Simulation summary

Q: What does RPBE ΔSCF on r2SCAN+rVV10 geometries give for an O atom (bonded to C, and to 2 Mo of the surface) of intact adsorbed tricarbonyl(1,3-cyclohexadiene)ruthenium on Mo(110), with half a layer of O in threefold hollows (2×1) (coverage 0.89 per nm²) (remark: its lab check passed, but had no case like this; at best metastable, as a reacted form is lower)?
A: The core-level O 1s binding energy (from the Fermi level, calibrated to one measured line) is 531.44 eV.

Q: What does r2SCAN ΔSCF on r2SCAN+rVV10 geometries give for a surface O atom (bonded to Si, and to Si of the adsorbate; 0.3 Å below the adsorbate-free surface's top heavy atom; one of 2 alike) beside the adsorbed product of the step O-H* + O-Si(nPr)(OMe)2* → (O)2Si(nPr)(OMe)* + MeOH (earlier: Si(nPr)(OMe)3 binds at O-H and loses OMe as MeOH) on amorphous SiO2 with 4.1 OH per nm² (coverage 0.69 per nm²) (remark: its lab check passed, but had no case like this; one small patch, and a learned potential made the glass; the surface is metastable, as it has a lower form; the product may have lower forms)?
A: The core-level O 1s binding energy (from the vacuum level of the adsorbate-free surface, calibrated to one measured line) is 538.18 eV, the core-level O 1s binding-energy shift (relative to the substrate's own line) is -0.02 eV, the initial-state part of the O 1s shift (relative to the substrate's own line) is -0.09 eV and the final-state (screening) part of the O 1s shift (relative to the substrate's own line) is 0.07 eV.

Task: estimate the HSE06 ΔSCF on r2SCAN+rVV10 geometries result for a surface O atom (bonded to O and 2 Al; 1.9 Å below the adsorbate-free surface's top heavy atom) beside reacted XeF2 (split into Xe (with no bond to the surface) and 2 × F (on Al)) on amorphous Al2O3 surface with OH at an areal density of 7.2 nm⁻² (coverage 0.90 per nm²) (remark: its lab check passed, but had no case like this; one small patch, and a learned potential made the glass; the surface is metastable, as it has a lower form; other products may be lower; less sure, as electrons probably drifted into a level that the hole pulls down).
Answer: core-level O 1s binding energy (from the vacuum level of the adsorbate-free surface, calibrated to one measured line) 538.84 eV and core-level O 1s binding-energy shift (relative to the substrate's own line) 2.85 eV

Q: What does PBEsol ΔSCF on r2SCAN+rVV10 geometries give for a surface O atom (bonded to H and Hf, and to Si of the adsorbate; donating an H bond to O; 0.4 Å above the adsorbate-free surface's top heavy atom) beside reacted SiMe3(OMe) (split into C3H9Si (on O) and CH3O (on Hf)) on OH-terminated m-HfO2(-111) (terminal OH: 2.3 nm⁻², bridging OH: 2.3 nm⁻²) (coverage 0.76 per nm²) (remark: its lab check passed, but had no case like this; other products may be lower)?
A: The core-level O 1s binding energy (from the vacuum level of the adsorbate-free surface, calibrated to one measured line) is 537.42 eV and the core-level O 1s binding-energy shift (relative to the substrate's own line) is 2.08 eV.

Task: estimate the r2SCAN ΔSCF on r2SCAN+rVV10 geometries result for a surface O atom (bonded to Ga and In, and to Ga of the adsorbate; 0.4 Å below the adsorbate-free surface's top heavy atom) beside the adsorbed product of the step O-GaMe2* + H2O → O-GaMe(OH)* + CH4 (earlier: GaMe3 binds at O-H and loses Me as CH4) on amorphous InGaZnO4 with 6.9 OH per nm² (coverage 0.86 per nm²) (remark: its lab check passed, but had no case like this; one small patch, and a learned potential made the glass; the surface is metastable, as it has a lower form; the product may have lower forms).
Answer: core-level O 1s binding energy (from the vacuum level of the adsorbate-free surface, calibrated to one measured line) 535.02 eV, core-level O 1s binding-energy shift (relative to the substrate's own line) 0.47 eV, initial-state part of the O 1s shift (relative to the substrate's own line) 0.08 eV and final-state (screening) part of the O 1s shift (relative to the substrate's own line) 0.39 eV

Task: estimate the HSE06 ΔSCF on r2SCAN+rVV10 geometries result for a surface O atom (bonded to Si, and to Hf of the adsorbate; level with the adsorbate-free surface's top heavy atom) beside the adsorbed product of the step O-H* + Hf(NEtMe)4 → O-Hf(NEtMe)3* + HNEtMe on silicon (100) surface (2×1) whose dimers each carry one hydrogen atom and one OH group, with all the groups on the same side of the row (coverage 0.85 per nm²) (remark: its lab check passed, but had no case like this; the product may have lower forms).
Answer: core-level O 1s binding energy (from the vacuum level of the adsorbate-free surface, calibrated to one measured line) 535.16 eV

Task: estimate the RPBE ΔSCF on r2SCAN+rVV10 geometries result for an O atom (bonded to Cr; one of 2 alike) of gaseous dichlorodioxochromium (CrO2Cl2) (isolated molecule).
Answer: core-level O 1s binding energy (from the vacuum level, calibrated to one measured line) 538.58 eV and core-level O 1s binding-energy shift (relative to O bonded to 2 H in gaseous H2O) -1.32 eV

Task: estimate the RPBE ΔSCF on r2SCAN+rVV10 geometries result for a surface O atom (bonded to 3 Ti; accepting an H bond from N; 0.1 Å below the adsorbate-free surface's top heavy atom) beside intact adsorbed NMe3 on TiN(111), with a full layer of O in the places of the next N, and H on one O in three (coverage 1.08 per nm²) (remark: its lab check passed, but had no case like this; an idealized termination; the hole is probably overscreened in this small cell).
Answer: core-level O 1s binding energy (from the Fermi level, calibrated to one measured line) 530.57 eV